Simulation summary

[MACE-MPA-0 (machine-learned potential)] Ag1 Sn1 [Pm-3m, #221]: volume = 22.9 Å³ per atom
[MACE-MPA-0 (machine-learned potential)] Ru4Ge3Sn [R3], +2.4% biaxial strain in the (0001) plane: volume = 15.9 Å³ per atom
[GW (G0W0@PBE)] Hf1 Pt1 S4 [P2/m, #10], (100)-plane biaxial strain: -2.4%: calculated smallest direct gap = 1.516 eV
[PBEsol+SOC] Cu2 Sc1 [I4/mmm, #139]: density of states within about 0.2 eV of the Fermi level = 0.392 states/eV per atom, mean Fermi velocity = 4.999 10⁵ m/s